Simulation summary

MgTl2SiTeSe3 (space group Cm) | r2SCAN | avg. distance from Te to its 2 NNs 2.691 angstrom | avg. distance from Se to its 2 NNs 2.446 angstrom
Sb2SnTeSe4 (space group P1) | HSE06+D3 | avg. distance from Te to its 2 NNs 2.793 angstrom